Calculated properties

triclinic AuSbS2 in P-1, #2 by GW (G0W0@HSE06) -> calculated energy band gap 1.6 eV